DFT results

## an adlayer of N(CH3)2 on Al/Cu-terminated θ-CuAl2(101), 1.41 nm² cell
rev-vdW-DF2 results
remark: the surface itself rearranges
work function (5.0 per nm²): 3.44 eV
mean Bader charge per adsorbate (5.0 per nm²): -0.78 e
work function (5.7 per nm²): 3.44 eV
mean Bader charge per adsorbate (5.7 per nm²): -0.74 e